Calculated properties

Calculations on a lutetium substitutional on hafnium in amorphous Hf33.33O66.67 (at.%) (average over sites) with HSE06 hybrid DFT (remark: this method failed its lab check; a learned potential made the glass) yield an ε(0/-) − Ev of 0.92 eV and an Ec − ε(0/-) of 4.69 eV.
Calculations on amorphous La0.95Sc0.05O1.11N0.26 with r2SCAN meta-GGA (remark: a learned potential made the glass) yield a low-frequency dielectric constant of 26.165.